Computed values

According to r2SCAN meta-GGA, chalcopyrite zinc silicon phosphide (remark: signs depend on the cell's orientation) has a piezoelectric constant d14 of -0.2 pC/N and a piezoelectric constant d36 of -1.3 pC/N. According to r²SCAN+rVV10 and r²SCAN, As2CO5 (space group P1) (remark: signs depend on the cell's orientation) has a piezoelectric constant d21 of -0.4 pC/N, a piezoelectric constant d22 of 17.1 pC/N, a piezoelectric constant d23 of -2.7 pC/N, a piezoelectric constant d24 of 10.9 pC/N, a piezoelectric constant d25 of -14.7 pC/N and a piezoelectric constant d26 of -29.0 pC/N. At the r2SCAN meta-GGA level, Ca4AsNSe (space group I4mm) (remark: signs depend on the cell's orientation) shows a piezoelectric constant d15 of -7.8 pC/N, a piezoelectric constant d31 of 4.2 pC/N and a piezoelectric constant d33 of -9.1 pC/N. At the r²SCAN and HSE06 level, Co(IO3)2 (space group P21) (remark: signs depend on the cell's orientation) shows a piezoelectric constant d14 of -4.5 pC/N, a piezoelectric constant d16 of -37.0 pC/N, a piezoelectric constant d21 of 1.2 pC/N, a piezoelectric constant d22 of -46.4 pC/N, a piezoelectric constant d23 of 5.9 pC/N and a piezoelectric constant d25 of -2.4 pC/N. At the r²SCAN+rVV10 and r²SCAN level, In2S2Te2Zn (space group P1) (remark: signs depend on the cell's orientation) shows a piezoelectric constant d11 of 2.6 pC/N, a piezoelectric constant d12 of -0.9 pC/N, a piezoelectric constant d13 of -0.7 pC/N, a piezoelectric constant d14 of 5.3 pC/N, a piezoelectric constant d15 of -2.3 pC/N and a piezoelectric constant d16 of -0.6 pC/N. According to r2SCAN meta-GGA, F14Mg3Sr4 (space group P-62m) (remark: signs depend on the cell's orientation) has a piezoelectric constant d11 of -9.3 pC/N. According to r2SCAN meta-GGA, Ca4Fe3H22Mg4 (space group P-43m) (remark: signs depend on the cell's orientation) has a piezoelectric constant d14 of 3.8 pC/N. At the r2SCAN meta-GGA level, Al2Mg2N4Sr (space group Cm) (remark: signs depend on the cell's orientation) shows a piezoelectric constant d11 of -2.0 pC/N, a piezoelectric constant d12 of -0.2 pC/N, a piezoelectric constant d13 of 1.2 pC/N, a piezoelectric constant d15 of -2.1 pC/N, a piezoelectric constant d24 of 1.2 pC/N and a piezoelectric constant d26 of -1.2 pC/N. According to r2SCAN meta-GGA, BiCa2O6Y (space group R3) (remark: signs depend on the cell's orientation) has a piezoelectric constant d11 of -0.2 pC/N, a piezoelectric constant d14 of 0.4 pC/N, a piezoelectric constant d15 of 5.3 pC/N, a piezoelectric constant d22 of 0.3 pC/N, a piezoelectric constant d31 of -2.0 pC/N and a piezoelectric constant d33 of 7.0 pC/N. According to r2SCAN meta-GGA, FeHf2PtSb2 (space group I-42d) (remark: signs depend on the cell's orientation) has a piezoelectric constant d14 of 3.5 pC/N and a piezoelectric constant d36 of 7.4 pC/N. At the r²SCAN+U and HSE06 level, HfO6Sc2V (space group R3) (remark: signs depend on the cell's orientation) shows a piezoelectric constant d11 of 1.1 pC/N, a piezoelectric constant d14 of 1.8 pC/N, a piezoelectric constant d15 of -2.0 pC/N, a piezoelectric constant d22 of -0.4 pC/N, a piezoelectric constant d31 of -0.5 pC/N and a piezoelectric constant d33 of 1.0 pC/N. At the r2SCAN meta-GGA level, N11Pr3Si6 (space group P4bm) (remark: signs depend on the cell's orientation) shows a piezoelectric constant d15 of -5.4 pC/N, a piezoelectric constant d31 of 0.0 pC/N and a piezoelectric constant d33 of -5.2 pC/N.